First-principles data

| formula | space group | theory | elastic constant (C11) [GPa] | elastic constant (C12) [GPa] | elastic constant (C13) [GPa] | elastic constant (C22) [GPa] | elastic constant (C23) [GPa] | elastic constant (C33) [GPa] |
|---|---|---|---|---|---|---|---|---|
| Ta-Ni-Pt compound TaNiPt4 | Cmmm, No. 65 | DFT (r2SCAN) | 346 | 203 | 225 | 368 | 199 | 346 |